r²SCAN+rVV10 gives AcNaS2 (R-3m) a smallest splitting between the lowest and next conduction bands near the conduction band minimum of 2.11 eV, a m*e along the lightest axis of 0.58 m₀, a m*e along the heaviest axis of 0.59 m₀, an energy separation between the CBM and the opposite-spin conduction band edge of 0.00 eV, an interband spacing to the next-higher band at the electron band edge of 2.49 eV and a minimum splitting between the top two valence bands near the VBM of 0.08 eV. r²SCAN+rVV10 gives tetragonal SiS2 (I-42d) a smallest splitting between the lowest and next conduction bands near the conduction band minimum of 1.17 eV, a m*e along the lightest axis of 0.38 m₀, a m*e along the heaviest axis of 0.58 m₀, an energy separation between the CBM and the opposite-spin conduction band edge of 0.00 eV, an interband spacing to the next-higher band at the electron band edge of 1.27 eV and a minimum splitting between the top two valence bands near the VBM of 0.34 eV. r²SCAN+rVV10 predicts that Be3Se4Zn (Pmn21) has a smallest splitting between the lowest and next conduction bands near the conduction band minimum of 0.24 eV, a m*e along the lightest axis of 0.40 m₀, a m*e along the heaviest axis of 0.53 m₀, an energy separation between the CBM and the opposite-spin conduction band edge of 0.00 eV, an interband spacing to the next-higher band at the electron band edge of 0.55 eV and a minimum splitting between the top two valence bands near the VBM of 0.00 eV. r²SCAN+rVV10 predicts that BN (Fmm2) (remark: or more) has a smallest splitting between the lowest and next conduction bands near the conduction band minimum of 5.00 eV, an interband spacing to the next-higher band at the electron band edge of 5.00 eV, a minimum splitting between the top two valence bands near the VBM of 3.00 eV and a splitting between the top two valence bands at the VBM of 3.00 eV.